Task: estimate the rev-vdW-DF2 result for the (100) surface of PbTe2 (Pnnm) (9.2 Å film) (remark: doubtful: it includes the strain energy of another functional's geometry).
Answer: specific surface energy 0.43 J/m2

Task: estimate the r2SCAN meta-GGA result for the (110) facet of Al3Ni2Ta (P4/mmm) (4.0 Å film).
Answer: specific surface energy 1.94 J/m2

Task: estimate the PET-OMat-S (machine-learned potential) result for the (110) facet of CoFe4Zr5 (P4/mmm) (8.9 Å film).
Answer: specific surface energy 1.74 J/m2

Q: What does DFT (PBEsol) give for the (010) facet of Hg2CdS3 (Cc) (12.4 Å film)?
A: The specific surface energy is 0.32 J/m2.

Task: estimate the PET-OMat-S (machine-learned potential) result for the (11-20) surface of PtNi2Si4 (R-3m) (9.2 Å film).
Answer: specific surface energy 1.39 J/m2

Task: estimate the r2SCAN meta-GGA result for the (11-20) facet of PdLiKCl6 (P312) (9.4 Å film).
Answer: specific surface energy 0.40 J/m2

Q: What does PET-MAD-S 1.6 (machine-learned potential) give for the (101) facet of AuNb8 (I4/mmm) (6.4 Å film)?
A: The specific surface energy is 2.41 J/m2.

Task: estimate the SCAN result for the (001) facet of AgSbS2 (silver antimony sulfide) (P2/c) (10.8 Å film) (remark: doubtful: it includes the strain energy of another functional's geometry).
Answer: specific surface energy 0.21 J/m2

Q: What does SevenNet-0 (machine-learned potential) give for the (100) facet of In8Ag (I4/mmm) (19.6 Å film)?
A: The specific surface energy is 0.26 J/m2.

Q: What does EAM (force field) give for the (010) surface of Ti4Mo (P21/m) (8.7 Å film) (remark: doubtful)?
A: The specific surface energy is 1.47 J/m2.

Task: estimate the DFT (PBEsol) result for the (11-20) facet of BeK2Rb2As2 (R-3m) (5.7 Å film).
Answer: specific surface energy 0.23 J/m2

Q: What does DFT (PBEsol) give for the (110) facet of Ga2AgSc8 (C2/m) (4.4 Å film)?
A: The specific surface energy is 1.22 J/m2.